First-principles data

Task: estimate the r2SCAN on HSE06 geometries result for Li on Zn's site next to S on O's site in wurtzite ZnO in P63mc (charge 0, spin 1/2, about Cs symmetry, nucleus: O with 1 Li at 1.87 Å and 3 Zn at 1.94 to 1.95 Å, 3.19 Å from the atom with the most spin, mean of 2 alike) (remark: this charge is never the stable one).
Answer: oxygen-17 quadrupole coupling constant (QCC) 2.84 MHz and net unpaired spin inside the atomic Voronoi polyhedron 0.055 electrons